{"formula": "SnGeBi4Te8", "sg": "C2/m", "case": "sheet, 1 layer", "xc": "HSE06@PBE", "calculated band gap [eV]": 1.0}